DFT results

PBEsol on rescaled r2SCAN geometries gives a free-standing 1.65 nm diameter [100] nanowire of NbAs (I41md) (42 atoms per repeat, as Nb21As21) (remark: partly reconstructed from the ideal cut; its moments gain little, and may vanish with more k-points) a largest local magnetic moment on any atom of 0.34 μB, an algebraically smallest magnetic moment on any atom (largest moment defined as positive) of -0.04 μB and a sum of local magnetic moments per 42-atom cell of 0.42 μB.

RPBE on rescaled r2SCAN geometries gives a freestanding 1.13 nm thick membrane with (112̄0) surface orientation, made of molybdenum phosphide (MoP) (P6̄m2, #187) (7 atomic layers, with 5.6 N atoms/nm² adsorbed in an ordered layer on the top face) (remark: functionals differ widely on its moments) a largest local magnetic moment on any atom of 0.00 μB.